| Crystal | Symmetry | Functional | E_form [eV atom⁻¹] |
|---|---|---|---|
| CaSe2 | #33 | PBEsol | -1.29 |